According to r²SCAN+rVV10, a single W adatom on Zn(0001) has a shortest distance to an Zn atom at the transition state of the lowest-barrier hop of 2.58 Å, a Δz from the clean surface's topmost atom, at the saddle point of the hop with the lowest activation energy of 1.95 Å, a net Bader charge at the saddle point of the lowest-energy hopping path of 0.01 e and a magnitude of the adatom's Hirshfeld magnetic moment (spin only) at the easiest hop's transition state of 3.43 μB.